Calculated properties

Within r²SCAN, a vacancy on the In sublattice (V_In) in InGaZnO4 (No. 10) (ordered alloy) is found to have a (2-/3-) defect level above the top of the valence band of 0.70 eV.